DFT results

Q: What does optB88-vdW//rev-vdW-DF2 give for scission of SiFI2* into SiI2* and F* on the (011) face of IrSi terminated by Si (axes b < a < c) (remark: the same calculation in rev-vdW-DF2 missed its lab check)?
A: The forward activation barrier from the adsorbed reactant is 0.46 eV.

Q: What does rev-vdW-DF2//r²SCAN+rVV10 give for the reaction O-H* + SiMe3(NMe2) → O-SiMe3* + HNMe2 (first ligand exchange) on Si(111), with one OH on each top Si atom (1.15 nm² cell) (remark: r2SCAN+rVV10 missed its lab check on barriers)?
A: The barrier height referenced to the adsorbed state is 0.48 eV, the saddle-point energy relative to the separated reactants is -0.24 eV, the reverse activation energy from the adsorbed products is 0.93 eV and the overall activation energy, largest rise from any state to a later one, with desorption included is 0.50 eV.

Task: estimate the LAK + Boltzmann transport with a constant mean free path result for alpha-zirconium (space group No. 194) (r2SCAN structure) (remark: the same calculation in r2SCAN missed its lab check).
Answer: ordinary low-field Hall coefficient RH for B ∥ a at 295 K (negative for electrons) -2.61 ×10⁻¹⁰ m³/C, normal Hall coefficient at 295 K in a weak magnetic field parallel to c (negative for n-type conduction) 0.581 ×10⁻¹⁰ m³/C and ordinary Hall effect (OHE) coefficient averaged over orientations at 295 K (weak field, negative for electrons) -1.54 ×10⁻¹⁰ m³/C

Q: What does PBE0-D3(BJ)/SMD//B3LYP-D4 give for Si-Si bond cleavage by aqueous HF in the Si(SiH3)(SnH3)(OH)-SiH3 cluster model of SiGeSn (3 further explicit waters, etchant at 1 mol/L, associative path) (remark: this method missed its lab check; the change with temperature is unreliable; a structure keeps a stray imaginary mode)?
A: The per-bond log10 TST rate (rate in s⁻¹) for 1 M etchant at T = 80 °C is -3.1.

Q: What does transition-state theory on HSE06-D3(BJ)//r²SCAN+rVV10 give for the reaction O-H* + SiH3Cl → O-SiH3* + HCl on methylated amorphous SiO2 as a model for SiOCH, with 2.8 Si–CH3 nm⁻² and 1.4 OH nm⁻² (1.45 nm² cell, gas at 10 Pa) (remark: not checked against measurements; one patch of a glass that a learned potential made; the slab may have a lower form)?
A: The kB T² d ln k_des/dT for the gaseous product at 250 °C is 0.17 eV and the 250 °C desorption rate constant of the gaseous product, as log10(k/s⁻¹) is 13.0.

Task: estimate the HSE06 result for one extra H2O molecule (intact or dissociated into two OH groups) in amorphous In-Ga-Zn-O (In:Ga:Zn = 1:2:1) (at a site beside a void where it rests at charge 0 as two hydroxyls, with O bonded to In at 2.12 Å, In at 2.13 Å, and O bonded to Ga at 1.92 Å, Ga at 1.99 Å) (remark: a learned potential made the glass; not checked against measurements, and a related check on crystals missed; one site in one model; includes a lasting rearrangement of the glass).
Answer: energy change on splitting the molecule into two hydroxyl groups -0.56 eV

Task: estimate the ωB97M(2)//PBE0-D3(BJ) result for the gas-phase reaction RhCp(C2H4)2 + NH3 → Rh(NH2)(C2H4)2 + CpH (remark: not checked against measurements).
Answer: ΔH_rxn at 298 K 233.4 kJ mol⁻¹

Task: estimate the r²SCAN-D4//ωB97X-D3(BJ) result for gas-phase negative ion formation via e⁻ + SnF3(NH2) → SnF2(NH2) + F⁻ (remark: not checked against measurements).
Answer: thermochemical threshold at 0 K 1.23 eV